First-principles data

Calculations on a vacuum-separated Hf0.5Zr0.5O2 (101) slab containing 8 cation planes and constructed from the nonpolar orthorhombic structure (space group Pbcn) (indices in the a, b, c = 4.9, 5.7, 5.2 Å setting, Hf/Zr alternating plane by plane, after adsorption of 2 H2O per side per 41 Å² cell) with PBEsol on r²SCAN+rVV10 geometries (remark: not checked against measurements) yield an energy of the crystal that it was cut from relative to the bulk monoclinic (P21/c) phase of 146.2 meV per cation.